{"compound": "PdHgP4", "space_group": "Pc", "method": "DFT-PBEsol", "atomic volume [Å³/atom]": 18}
{"compound": "orthorhombic HfTa3Se5O3", "space_group": "Pmm2", "method": "SevenNet-l3i5 (machine-learned potential)", "atomic volume [Å³/atom]": 20}
{"compound": "tetragonal BaSrTi2O6", "space_group": "P4/mmm", "system": "under +1.5% shear between [110] and [001]", "method": "DFT (r2SCAN)", "average distance from each atom to its closest neighbor [Å]": 2.110, "shortest bond length from O to its first coordination sphere [Å]": 1.934, "longest O–neighbour distance in the first coordination sphere [Å]": 2.023}
{"compound": "B20 OsSi", "system": "(111) in-plane biaxial strain of +2%, no out-of-plane cell relaxation", "method": "MACE-MPA-0 (machine-learned potential)", "lowest optical phonon frequency at Γ (imaginary shown as negative) [cm-1]": 112.3}
{"compound": "YLuO3", "space_group": "R3c", "system": "-0.75% uniaxial strain along [11-20]", "method": "PET-MAD-S 1.6+D3(BJ) (machine-learned potential)", "strain energy Es [meV/atom]": 0.432, "tension-positive uniaxial stress [GPa]": -1.346}
{"compound": "dolomite-type BaB2TiO6", "space_group": "R-3", "method": "DFT-PBEsol", "remark": "without LO-TO splitting", "highest phonon wavenumber at q = 0 (without LO–TO splitting) [cm-1]": 1217}
{"compound": "orthorhombic Mo2Ru5Co", "space_group": "Amm2", "system": "biaxial ε∥ = +2%, (010) plane", "method": "DFT-PBE", "atomic volume [Å³/atom]": 14}
{"compound": "rhombohedral PbMgSSe", "space_group": "R3m", "system": "at 2 GPa", "method": "HSE06@PBE", "remark": "doubtful: the step to a band edge, which was taken from another method's bands, may not hold here", "calculated E_gap [eV]": 2.3}